crystal; symmetry; case; observed; method; remark; surface energy σ [J/m^2]
rock-salt zinc(II) oxide; Fm-3m, No. 225; (001) surface, t_film = 12.8 Å; -; DFT-PBEsol; -; 0.8
PdNiGe; P4/nmm; (100) surface, 9.1 Å film; -; rev-vdW-DF2; doubtful: it includes the strain energy of another functional's geometry; 1.7
rhombohedral ordered Mg0.5Zn0.5O; R-3m, No. 166; (11-20) surface, t_film = 4.6 Å; -; rigid-ion Morse (force field); -; 2.0
rhombohedral ordered Hg0.8Zn0.2Se; R3m, No. 160; (11-20) surface, t_film = 4.3 Å; -; DFT-PBE; doubtful: it includes the strain energy of another functional's geometry; 0.1
monoclinic Cd4SSeTe2; Cm, No. 8; (010) surface, t_film = 4.4 Å; -; MACE-MPA-0+D3(BJ) (machine-learned potential); -; 0.3
rhombohedral ordered Ga0.8Al0.2P; R3m, No. 160; (11-20) surface, t_film = 5.8 Å; -; PET-MAD-S 1.6+D3(BJ) (machine-learned potential); -; 1.1
orthorhombic AuIn4; Ccce, No. 68; (001) surface, t_film = 9.6 Å; -; MACE-MPA-0 (machine-learned potential); -; 0.5
HfVN2; P-6m2; (11-20) surface, 7.4 Å film; -; DFT-PBEsol; doubtful: it includes the strain energy of another functional's geometry; 2.5
α-quartz silicon dioxide; P3_121, No. 152; (0001) surface, t_film = 5.5 Å; SiO2 (quartz, P3121): mean surface energy 0.78 J/m² (powder); non-SCC DFTB (tight binding); -; 1.6
monoclinic Li4SiGeO6; Cm, No. 8; (010) surface, t_film = 4.7 Å; -; rigid-ion Morse (force field); -; 0.8
monoclinic Ru2Cu3Al5; C2/m, No. 12; (110) surface, t_film = 4.0 Å; -; MACE-MPA-0 (machine-learned potential); -; 1.7
CsRbO2; Imm2; (100) surface, 6.3 Å film; -; DFT-PBE; doubtful: it includes the strain energy of another functional's geometry; 0.4
orthorhombic RuIrNiSi6; Imm2, No. 44; (100) surface, t_film = 5.8 Å; -; MACE-MPA-0 (machine-learned potential); -; 1.3
brookite titania; -; (010) surface, t_film = 4.6 Å; TiO2 (brookite, Pbca): mean surface energy 1 J/m² (calorimetry); DFT-PBEsol; -; 0.8
hexagonal LaNiZn; P-62m, No. 189; (10-10) surface, t_film = 18.9 Å; -; DFT-PBE; -; 1.1
monoclinic IrCoSi2; P2_1, No. 4; (001) surface, t_film = 18.5 Å; -; SevenNet-0 (machine-learned potential); -; 0.7
orthorhombic TlGaAlP3; Imm2, No. 44; (010) surface, t_film = 6.0 Å; -; DFT-PBE; -; 0.7
rhombohedral ordered Mg0.5Zn0.5Te; R3m, No. 160; (11-20) surface, t_film = 6.6 Å; -; DFT-PBE; doubtful: it includes the strain energy of another functional's geometry; 0.3
monoclinic ordered Mg0.25Zn0.75O; Cm, No. 8; (010) surface, t_film = 8.1 Å; -; RPBE; doubtful: it includes the strain energy of another functional's geometry; 1.1
rhombohedral AlCu; R-3m, No. 166; (10-11) surface, t_film = 7.2 Å; -; DFT-r2SCAN; doubtful: it includes the strain energy of another functional's geometry; 1.0
monoclinic IrPtGeSi; P2_1/m, No. 11; (010) surface, t_film = 3.6 Å; -; DFT (LDA); doubtful: it includes the strain energy of another functional's geometry; 1.7
monoclinic In2GaAl2P5; Cm, No. 8; (010) surface, t_film = 7.9 Å; -; PET-OMat-S (machine-learned potential); -; 0.7
MgCuSn; F-43m; (110) surface, 10.9 Å film; -; DFT-PBEsol; -; 1.0
monoclinic ordered W0.5Mo0.5Si2; C2/m, No. 12; (100) surface, t_film = 7.8 Å; -; DFT-PBEsol; -; 2.7